formula; symmetry; functional; result
tetragonal Ti2CuSn; P4/mmm, #123; SevenNet-l3i5 (machine-learned potential); "C44 70.10 GPa; Poisson's ratio (Voigt–Reuss–Hill average) 0.327; polycrystalline longitudinal sound velocity 4.975 km s⁻¹; aggregate shear-wave velocity V_S 2.525 km s⁻¹; elastic Debye temperature θ_D 330.5 K"
Ti2IrN; R-3m; PET-OMat-S (machine-learned potential); "C44 92.07 GPa; Poisson's ratio (Voigt–Reuss–Hill average) 0.278; polycrystalline longitudinal sound velocity 6.245 km s⁻¹; aggregate shear-wave velocity V_S 3.462 km s⁻¹; elastic Debye temperature θ_D 494.9 K"
CaCAs2; R-3m; DFT-PBEsol; C44 -2.06 GPa
tetragonal AuAgCu2; I4/mmm, #139; EAM (force field); "C44 60.44 GPa; Poisson's ratio (Voigt–Reuss–Hill average) 0.393; polycrystalline longitudinal sound velocity 3.663 km s⁻¹; aggregate shear-wave velocity V_S 1.536 km s⁻¹; elastic Debye temperature θ_D 211.6 K"